| Compound | Symmetry | Theory | Second-order elastic constant C44 [GPa] | VRH Poisson's ratio |
|---|---|---|---|---|
| NaBiTi2O6 | P4mm | SevenNet-l3i5+D3(BJ) (machine-learned potential) | 34.56 | 0.295 |